We ran DFT (LDA) on the (111) surface of Pd (Fm-3m) (17.9 Å film) (remark: doubtful: it includes the strain energy of another functional's geometry) and found that its γ_surf is 1.90 J/m^2. Experiment gives Pd (fcc, Fm-3m) a mean surface energy of 2.1 J/m².

We ran DFT (PBEsol) on a (001)-oriented orthorhombic BaCl2 surface (Pnma) (film thickness 18.7 Å) and found that its γ_surf is 0.28 J/m^2.

We ran PET-OMAD-S (machine-learned potential) on a (001)-oriented rutile-type O2W surface (film thickness 5.3 Å) and found that its γ_surf is 1.54 J/m^2.

We ran DFT (PBEsol) on a (110)-oriented monoclinic B2C3Th3 surface (P2/m) (film thickness 10.4 Å) and found that its γ_surf is 1.16 J/m^2.

When a (010)-oriented orthorhombic CMo2 surface (film thickness 9.0 Å) is calculated with PET-MAD-S 1.6 (machine-learned potential), the γ_surf is 3.10 J/m^2.

When a (010)-oriented orthorhombic HfO4W surface (Cmmm) (film thickness 6.9 Å) is calculated with DFT (LDA) (remark: doubtful: it includes the strain energy of another functional's geometry), the γ_surf is 1.18 J/m^2.

We ran MEAM (force field) on a (0001)-oriented trigonal Co2Mn surface (P-3m1) (film thickness 17.6 Å) and found that its γ_surf is 1.79 J/m^2.

When a (11-20)-oriented rhombohedral BiGaO3 surface (R3c) (film thickness 11.0 Å) is calculated with DFT (PBEsol), the γ_surf is 1.04 J/m^2.

When a (100)-oriented beta-Ga2O3 surface (film thickness 11.9 Å) is calculated with DFT (LDA) (remark: doubtful: it includes the strain energy of another functional's geometry), the γ_surf is 0.88 J/m^2.

We ran PET-OMat-S (machine-learned potential) on the (11-20) surface of Mg3SSeTe (P3m1) (4.2 Å film) and found that its γ_surf is 0.30 J/m^2.

When the (010) surface of PtPdSi2 (Pmc21) (12.0 Å film) is calculated with DFT (r2SCAN) (remark: doubtful: it includes the strain energy of another functional's geometry), the γ_surf is 2.09 J/m^2.

We ran DFT (LDA) on the (11-20) surface of Sn2GeSeTe2 (P3m1) (4.3 Å film) (remark: doubtful: it includes the strain energy of another functional's geometry) and found that its γ_surf is 0.40 J/m^2.

When a (100)-oriented monoclinic GeSi3Ti2 surface (C2) (film thickness 8.5 Å) is calculated with optB88-vdW (remark: doubtful: it includes the strain energy of another functional's geometry), the γ_surf is 1.73 J/m^2.

We ran DFT (r2SCAN) on the (10-10) surface of PbZnSSe (P63mc) (10.2 Å film) and found that its γ_surf is 0.21 J/m^2.

We ran DFT (PBEsol) on a (110)-oriented orthorhombic Ge2Si2TiV surface (F222) (film thickness 10.3 Å) and found that its γ_surf is 2.23 J/m^2.

We ran PET-MAD-S 1.6 (machine-learned potential) on the (11-20) surface of WMo2N3 (P-6m2) (5.7 Å film) and found that its γ_surf is 2.09 J/m^2.

When a (110)-oriented cubic NZr surface (film thickness 8.1 Å) is calculated with optB88-vdW (remark: doubtful: it includes the strain energy of another functional's geometry), the γ_surf is 2.98 J/m^2.

When a (10-10)-oriented wurtzite CdS surface (P63mc) (film thickness 10.7 Å) is calculated with r²SCAN+rVV10, the γ_surf is 0.53 J/m^2.

We ran DFT (PBE) on a (100)-oriented tetragonal Ge2Ni2Y surface (I4/mmm) (film thickness 8.1 Å) and found that its γ_surf is 1.46 J/m^2.

When a (010)-oriented monoclinic CN3Ti4 surface (C2/m) (film thickness 4.5 Å) is calculated with DFT (PBEsol), the γ_surf is 3.38 J/m^2.

We ran PBE+D3(BJ) on a (010)-oriented monoclinic AsGaIn2Sb2 surface (Cm) (film thickness 4.5 Å) (remark: doubtful: it includes the strain energy of another functional's geometry) and found that its γ_surf is 0.52 J/m^2.

We ran DFT (PBE) on a (001)-oriented rock-salt LaSb surface (film thickness 16.4 Å) and found that its γ_surf is 0.49 J/m^2.

We ran optB88-vdW on a (110)-oriented tetragonal BaO2Sr surface (P4/mmm) (film thickness 10.9 Å) (remark: doubtful: it includes the strain energy of another functional's geometry) and found that its γ_surf is 0.55 J/m^2.

When a (001)-oriented pyrite-type CuSe2 surface (film thickness 9.1 Å) is calculated with DFT (r2SCAN) (remark: doubtful: it includes the strain energy of another functional's geometry), the γ_surf is 0.19 J/m^2.